Simulation summary

Ruddlesden–Popper K2O7SrTa2 | DFT (r2SCAN) | modulus of rigidity 61 GPa | Young's modulus (Y) 155 GPa
trigonal O11Zr27 (P321, no. 150) | DFT (r2SCAN) | volume 17.0 A^3/atom
triclinic H8Mn3O12Pt (P-1, no. 2), (001) surface | r2SCAN+rVV10 (remark: the crystal distorts in a learned potential) | semilocal IP 6.04 eV | electron affinity (semilocal DFT) 4.91 eV
Hf3CoCu3Si2 (P-62m), face: (0 0 1) | r2SCAN+rVV10, with faces that a learned potential relaxed and DFT didn't | nanoparticle formation energy ΔE_f at a size of 5 nm, using slab models relaxed only with a machine-learned interatomic potential -0.217 eV atom⁻¹
orthorhombic Ni5Pt3 (Immm, no. 71) | DFT (r2SCAN) | magnetization M 0.67 μB/atom
Sc2ZnSbBr (R-3m), no spin | DFT (r2SCAN) | crystallographic density D_x 4.83 g/cm³ | density of states at the Fermi level 0.362 per eV per atom
monoclinic NiPt3Si4 (P2_1/m, no. 11), (10-2) surface, nonmagnetic calculation | DFT (r2SCAN) | work function 4.98 eV
monoclinic Ga2I8Mg (C2/m, no. 12) | hybrid DFT (HSE06) | calculated smallest direct band-gap energy E_g,dir 2.87 eV | calculated electronic band gap E_g with SOC included 2.45 eV
orthorhombic Au2S3Si (C222, no. 21) | r2SCAN+rVV10 | crystallographic density D_x 6.03 g/cm³ | ΔE vs. competing phases 80 meV per atom | E_coh 3.94 eV atom⁻¹
cubic C3Hf4N (Pm-3m, no. 221) | DFT (r2SCAN) | volume 12.2 A^3/atom
tetragonal RuTa2 (P4/mmm, no. 123) | DFT (r2SCAN) | volume 16.5 A^3/atom
cubic AlCu22Yb6 (Fm-3m, no. 225) | DFT (r2SCAN) | magnetization M 0.00 μB/atom
rhombohedral HoSe2Tl (R-3m, no. 166) | HSE06+D3 (remark: 4f moments left out) | magnetization M 0.00 μB/atom
orthorhombic Ca7O2Sn3 (Cmmm, no. 65) | DFT (r2SCAN) | lowest antisite pair formation energy 1.93 eV
TlAc3O6 (R-3) | DFT (r2SCAN) | self-trapping energy of the electron polaron 0.71 eV | electron polaron level depth (E_CBM − ε_pol) 1.89 eV | energy gain from electron self-localization on a metal or metalloid atom 0.71 eV
kyanite-type Al2GeO5 (P-1), (011) surface | DFT (r2SCAN) | surface energy γ 1.47 J/m²